[r2SCAN+rVV10] InLiO2 (I41/amd, tetragonal): bulk modulus K = 113 GPa
[r2SCAN meta-GGA] AlGeTh4 (I422, tetragonal): bulk modulus K = 73 GPa
[r2SCAN meta-GGA] C3NaTa2 (P-3m1, trigonal): bulk modulus K = 151 GPa
[r2SCAN meta-GGA] BiNaO2 (C2/c, monoclinic): bulk modulus K = 48 GPa